DFT results

crystal  symmetry  system  method  remark  calculated E<sub>g</sub> [eV]  measured
NaAu3ZrTe4  P-42m  -  DD-r2SCANH  -  1.32  -
CsCl-type PdIn  -  +2.4% isotropic strain within the (110) plane  optB86b-vdW  -  0.00  unstrained PdIn (B2, Pm-3m): band gap = 0 eV (a metal, no gap)
KRhSe2  R-3m  -2% uniaxial strain along [0001]  PBEsol+DMFT  -  1.17  -
Co<sub>4</sub>Cu<sub>3</sub>  I4/mmm  -3% [100] uniaxial strain  HSE  -  0.00  -
strontium hafnate  Cmcm  +2% [100] uniaxial strain  r²SCAN  -  3.91  unstrained SrHfO3 (cubic perovskite, Pm-3m): band gap = 6.1 eV
PtNi<sub>3</sub>O<sub>6</sub>  R3  -  r2SCAN+rVV10  not the ground state  0.29  -
GaAl<sub>4</sub>PAs<sub>4</sub>  R3m  strained +1.12% in shear between [1-100] and [11-20]  HSE  -  1.89  -
rutile magnesium fluoride  P4<sub>2</sub>/mnm  +2% isotropic strain within the (110) plane  DD-r2SCANH  -  13.40  unstrained MgF2 (P42/mnm): band gap = 12.2 eV
Sn5Ge2Si3  R3m  -  rSCAN  -  0.00  -
TaCo<sub>3</sub>  P6<sub>3</sub>/mmc  -  vdW-DF-cx  -  0.00  -
SnMgSe<sub>2</sub>  Pmc2<sub>1</sub>  -  DD-r2SCANH  -  2.89  -
Cu2TiSeTe2  Cmc21  -1.5% uniaxial strain along [010], other dimensions held  GGA-PBEsol  -  0.00  -
nickel diselenide  C2/m  -  MVS  -  0.00  -
ZrTaV<sub>4</sub>  I2<sub>1</sub>2<sub>1</sub>2<sub>1</sub>  -  MS-B86bl  -  0.00  -
Cd<sub>3</sub>MgSe<sub>4</sub>  R3m  -  r²SCAN  -  1.38  -
C<sub>26</sub>H<sub>28</sub>N<sub>4</sub>O<sub>2</sub>  P2<sub>1</sub>/c  at p = 0.5 GPa  HSE06+D3(BJ)  doubtful: the cell isn't fully relaxed  2.70  -
Sc<sub>4</sub>Ir<sub>3</sub>  R-3m  -1% [11-20] uniaxial strain  r2SCAN+D3(BJ)-ATM  -  0.00  -
Y<sub>3</sub>TaO<sub>7</sub>  Cmcm  -2% isotropic strain within the (010) plane  HSE  -  5.01  -
PbBi<sub>2</sub>Te<sub>2</sub>Se<sub>2</sub>  P2/m  -3% [100] uniaxial strain  revTPSS  -  0.28  -
SbGaF<sub>6</sub>  R-3  -  evGW@r2SCAN  -  7.37  -
C<sub>14</sub>H<sub>16</sub>N<sub>2</sub>O<sub>6</sub>  P-1  at p = 4 GPa  rVV10  -  1.51  -
Au<sub>2</sub>HgGeS<sub>4</sub>  I-42m  in the unit cell of Ag<sub>2</sub>HgGeS<sub>4</sub>  optPBE-vdW  -  0.00  -
NaMnPO<sub>5</sub>  P-1  strained +4.5% in shear between [001] and [010]  PBEsol+DMFT  -  1.56  -
lead orthogermanate  P2<sub>1</sub>/c  -  B1WC  -  3.78  -
Ag<sub>12</sub>In<sub>3</sub>Bi  Im-3m  -3.6% [001] uniaxial strain  BLYP  -  0.00  -
Ba<sub>2</sub>SrWO<sub>6</sub>  C2/m  -  GGA-PBEsol  -  2.80  -
C<sub>10</sub>H<sub>8</sub>N<sub>2</sub>Te<sub>2</sub>  P2<sub>1</sub>/c  -  DD-r2SCANH  -  4.10  -
In<sub>4</sub>AlSb<sub>5</sub>  Cm  -  WC  -  0.00  -
Pd<sub>2</sub>Au<sub>3</sub>CuIn<sub>3</sub>  P-62m  at p = 5 GPa  HSE  -  0.00  -
stannite copper cadmium tin sulfide  -  +0.5% [110] uniaxial strain  HSE  -  1.22  unstrained Cu2CdSnS4 (I-42m): band gap = 1.37 eV
Ba<sub>6</sub>Re<sub>2</sub>N<sub>6</sub>O  R-3  -1.6% isotropic strain within the (0001) plane  HSE  -  0.00  -
Mg<sub>2</sub>NiAl  P6<sub>3</sub>/mmc  +1.5% strain along [1-100], no Poisson relaxation  HSE  -  0.00  -